First-principles data

With r2SCAN+rVV10//rev-vdW-DF2, we obtain for BOC(CF3)(CHC(CF3)(O)) adsorbed on the Rh(211) surface (remark: the same calculation in rev-vdW-DF2 missed its lab check; the slab's lower magnetic state isn't used) a formation energy (against BH3(g), H2O(g), CH4(g), HF(g) and H2(g)) of 5.39 eV.
With rev-vdW-DF2, we obtain for CH3CH2CH2 adsorbed on the Ru(10-11) surface (remark: this method missed its lab check) a formation energy (against CH4(g) and H2(g)) of 1.02 eV.
Calculations on Ta(NH3)I2 adsorbed on N-terminated ε-TaN(10-11) with RPBE//rev-vdW-DF2 (remark: the same calculation in rev-vdW-DF2 missed its lab check; some starts fell apart, so it may be short-lived) yield a formation energy (against Ta(s), HI(g), NH3(g) and H2(g)) of -3.81 eV.
With HISS, we obtain for interstitial H near the a-SiO2/a-InGaZnO4 interface (model 2) (within amorphous InGaZnO4, 0.8 Å off interface 2, attached to 1 O in charge state q = +1, to 1 Ga and 1 In in charge state q = -1, electron chemical potential at the VBM of a-InGaZnO4, H2 molecules as reference) (remark: one site in one model; its depth differs with its charge; not checked against measurements) a formation energy (charge -1) of 4.16 eV.
Calculations on Ru(CO)3 adsorption on Ru/Si-terminated CsCl-type RuSi(110) with rev-vdW-DF2 (remark: this method missed its lab check) yield a formation energy (against Ru(s), CH4(g), H2O(g) and H2(g)) of 4.31 eV.
With HISS, we obtain for interstitial O in non-crystalline In-Zn oxide of metal ratio In:Zn = 2:1 (at a site where it rests at charge 0 as a peroxide ion, with O bonded to In at 2.07 Å, In at 2.37 Å, and O bonded to Zn at 2.02 Å, In at 2.26 Å, In at 2.28 Å, Fermi level at the conduction band minimum, against ½O2) (remark: a learned potential made the glass; not checked against measurements, and a related check on crystals missed; one site in one model) a formation energy (charge 0) of 0.93 eV.
Calculations on fluorine substituting for oxygen in amorphous InGaZnO4 generated with a cooling rate of 270 K/ps (O position, pre-defect bond distances (Å): 1.87 (Ga), 2.03 (Zn), 2.05 (Zn), 2.26 (In), E_C − E_F = 0, ref. ½F2 and ½O2) with HSE06 (remark: a learned potential made the glass; not checked against measurements; one site in one model; includes a lasting rearrangement of the glass) yield a formation energy (charge +1) of -0.72 eV and a formation energy (charge -1) of 0.30 eV.
Calculations on Ni(CH3NC(CH3)NCH2) adsorbed on Ni/Si-terminated NiSi(111) with r2SCAN+rVV10//rev-vdW-DF2 (remark: the same calculation in rev-vdW-DF2 missed its lab check) yield a formation energy (against Ni(s), CH4(g), NH3(g) and H2(g)) of 2.52 eV.
With RPBE//rev-vdW-DF2, we obtain for Mo((CH3)3CN) adsorbed on Si-terminated Mo3Si(110) (remark: the same calculation in rev-vdW-DF2 missed its lab check) a formation energy (against Mo(s), CH4(g), NH3(g) and H2(g)) of 4.25 eV.
Calculations on F occupying the oxygen site in amorphous 2:2:1 In-Ga-Zn oxide (site mean, E_F set to the CBM, μ values = ½E(F2) and ½E(O2)) with HISS (remark: a learned potential made the glass; not checked against measurements; some sites trap no further electrons; some of its traps are shallow in r2SCAN, and may ionise in a larger cell) yield a formation energy (charge -1) of 0.25 eV.
Calculations on Cl occupying the oxygen site in amorphous 1:3:6 In-Ga-Zn oxide (O position, pre-defect bond distances (Å): 1.85 (Ga), 1.96 (Zn), 2.05 (Zn), 2.63 (In), E_C − E_F = 0, ref. ½Cl2 and ½O2) with r²SCAN (remark: a learned potential made the glass; not checked against measurements; one site in one model; in a larger cell the conduction band may take its electrons) yield a formation energy (charge -1) of 3.34 eV.
With RPBE//rev-vdW-DF2, we obtain for Mo((CH3)3CN)2(HN(CH3)2)(N(CH3)2)(NH2) adsorbed on Mo/N-terminated β-Mo2N(001) (remark: the same calculation in rev-vdW-DF2 missed its lab check; some starts fell apart, so it may be short-lived) a formation energy (against Mo(s), CH4(g), NH3(g) and H2(g)) of 12.18 eV.
With RPBE//rev-vdW-DF2, we obtain for the HCO adsorbate on the Al/Ni-terminated NiAl(110) facet (remark: the same calculation in rev-vdW-DF2 missed its lab check) a formation energy (against CH4(g), H2O(g) and H2(g)) of 2.26 eV.
Calculations on interstitial C near the interface of SiO2 with the ±c faces of 4H-SiC (0.9 Å into the amorphous SiO2 from interface 2, the C face, (000-1), of 4H-SiC against SiO2, bonded to 2 O + 1 Si at charge +1, bonded to 2 O + 2 Si at charge -2, Fermi level at the VBM of 4H-SiC, against graphite) with r²SCAN (remark: one site in one model; includes a wider rearrangement of the stack; not checked against measurements) yield a formation energy (charge 0) of 2.22 eV.
With rev-vdW-DF2, we obtain for the CH3O adsorbate on the Al/Co-terminated CoAl(110) facet (remark: this method missed its lab check) a formation energy (against CH4(g), H2O(g) and H2(g)) of 0.02 eV.
Calculations on ring-C6 adsorbed on Si-terminated C54-TiSi2(111) (ring-C6: a ring of bare carbon atoms) with r2SCAN+rVV10//rev-vdW-DF2 (remark: the same calculation in rev-vdW-DF2 missed its lab check; the surface itself rearranges) yield a formation energy (against CH4(g) and H2(g)) of 12.15 eV.